Computed values

Q: What does GGA-PBEsol give for trigonal BaCu₂GeS₄ (P3₁21) (+0.8% biaxial strain in the (0001) plane) (remark: doubtful)?
A: The orientationally averaged electronic relative permittivity εr,∞ is 8.469 and the n∞ (orientational average) is 2.910.